DFT results

Q: What does HSE06 give for a C atom occupying an O lattice site in hexagonal La2O3 (net spin 1 μB at charge +1 and 2 μB at charge 0, in a metastable form at charge +1) (remark: one charge is never the lowest (negative U); a lower electronic state was found; the host also self-traps holes; such values missed their lab check)?
A: The emission width at 0 K (hole capture at charge 0) is 0.40 eV.

Task: estimate the HISS result for a Rh atom occupying a Ga lattice site in β-Ga2O3 (on the Ga site with 6 O neighbours at a mean 2.00 Å, net spin 2 μB at charge +2 and 1 μB at charge +1) (remark: such values missed their lab check).
Answer: emission width at 0 K (electron capture at charge +2) 0.51 eV

Task: estimate the HISS result for the complex formed by C at an interstitial site and N at an interstitial site in Si-I (net spin 1 μB at charge 0 and 0 μB at charge -1) (remark: such values missed their lab check).
Answer: emission width at 0 K (hole capture at charge -1) 0.17 eV

Task: estimate the DD-r2SCAN result for C on O's site next to a vacancy of O in monoclinic HfO2 in P21/c (on the O site with 4 Hf neighbours at a mean 2.20 Å and the O site with 3 Hf neighbours at a mean 2.08 Å, net spin 0 μB at charge 0 and 1 μB at charge -1) (remark: the host also self-traps holes; such values missed their lab check).
Answer: emission width at 0 K (hole capture at charge -1) 0.50 eV